Calculations on tetragonal In<sub>4</sub>N<sub>2</sub>AsSb (No. 115) (+1% axial strain in the [100] direction) with HSE06 yield a DOS within ~0.2 eV of E<sub>F</sub> of 0.154 states/eV per atom.